Computed values

At the r2SCAN meta-GGA level, Ca2N2Pt (#139) shows an electron-phonon resistivity at 300 K of 33.6 micro-ohm cm. At the r2SCAN meta-GGA level, BaSi2 (#186) (remark: doubtful) shows an electron-phonon resistivity at 300 K of 62.4 micro-ohm cm. According to r2SCAN meta-GGA, TiTa3Nb2N6 (R32) has an electron-phonon resistivity at 300 K of 34.8 micro-ohm cm. At the r2SCAN meta-GGA level, B3Ta (#12) (same cell size and shape as VB3) shows an electron-phonon resistivity at 300 K of 6.5 micro-ohm cm. According to DFT (PBEsol), InSiTi (#63) has an electron-phonon resistivity at 300 K of 23.2 micro-ohm cm. According to DFT (PBEsol), AsN2SZr4 (#187) has an electron-phonon resistivity at 300 K of 25.0 micro-ohm cm. At the DFT (PBEsol) level, MgSc2Zr (#99) shows an electron-phonon resistivity at 300 K of 57.8 micro-ohm cm. According to r2SCAN meta-GGA, OPSc2 (#166) has an electron-phonon resistivity at 300 K of 35.4 micro-ohm cm. According to DFT (PBEsol), Ta3WZr2 (#166) has an electron-phonon resistivity at 300 K of 48.8 micro-ohm cm. At the r2SCAN meta-GGA level, In2Pd3Zn (#123) shows an electron-phonon resistivity at 300 K of 10.6 micro-ohm cm. At the r2SCAN meta-GGA level, CuGeTa (#139) shows an electron-phonon resistivity at 300 K of 28.4 micro-ohm cm. At the r2SCAN meta-GGA level, AuGa3Sc3Si2 (#189) shows an electron-phonon resistivity at 300 K of 80.0 micro-ohm cm. According to r2SCAN meta-GGA, AgCuZn2 (#25) has an electron-phonon resistivity at 300 K of 5.4 micro-ohm cm. At the r2SCAN meta-GGA level, Ba2CdZn (#123) shows an electron-phonon resistivity at 300 K of 28.4 micro-ohm cm. According to r2SCAN meta-GGA, PdPtSi2 (#26) (same cell size and shape as CoPtSi2) has an electron-phonon resistivity at 300 K of 14.0 micro-ohm cm. At the DFT (PBEsol) level, CHf2N2Zr (#139) shows an electron-phonon resistivity at 300 K of 12.2 micro-ohm cm. According to DFT (PBEsol), B4HfW3 (#25) has an electron-phonon resistivity at 300 K of 20.9 micro-ohm cm. According to DFT (PBEsol), Au3MgZr2 (#123) has an electron-phonon resistivity at 300 K of 19.8 micro-ohm cm. According to r2SCAN meta-GGA, B4InZr3 (#47) has an electron-phonon resistivity at 300 K of 31.5 micro-ohm cm. At the r2SCAN meta-GGA level, Ge2MoSi2Ta (#38) shows an electron-phonon resistivity at 300 K of 16.3 micro-ohm cm. At the r2SCAN meta-GGA level, AlHfPt5 (#123) shows an electron-phonon resistivity at 300 K of 8.9 micro-ohm cm. According to r2SCAN meta-GGA, Nb2Si6Ta (#21) has an electron-phonon resistivity at 300 K of 31.1 micro-ohm cm. According to DFT (PBEsol), WRu4Al3 (Pmmm) has an electron-phonon resistivity at 300 K of 18.3 micro-ohm cm. At the DFT (PBEsol) level, SrHfPt (P4/nmm) shows an electron-phonon resistivity at 300 K of 29.2 micro-ohm cm. At the DFT (PBEsol) level, CuPd2Sc3 (#123) shows an electron-phonon resistivity at 300 K of 16.5 micro-ohm cm. According to r2SCAN meta-GGA, CuGaRh2 (#225) (same cell size and shape as Rh2CuSn) has an electron-phonon resistivity at 300 K of 10.5 micro-ohm cm. At the r2SCAN meta-GGA level, Si3C (P-4m2) (-0.8% biaxial strain in the (001) plane) (remark: doubtful) shows an electron-phonon resistivity at 300 K of 58.4 micro-ohm cm. According to r2SCAN meta-GGA, IrNbTi2 (#40) has an electron-phonon resistivity at 300 K of 86.7 micro-ohm cm. According to r2SCAN meta-GGA, CdInNSc2 (#123) has an electron-phonon resistivity at 300 K of 31.9 micro-ohm cm. At the r2SCAN meta-GGA level, MoNiTi (#107) shows an electron-phonon resistivity at 300 K of 32.7 micro-ohm cm. According to DFT (PBEsol), KSr3Zn2 (P4mm) has an electron-phonon resistivity at 300 K of 48.1 micro-ohm cm. According to DFT (PBEsol), LaNiRuSi2 (#119) has an electron-phonon resistivity at 300 K of 19.6 micro-ohm cm.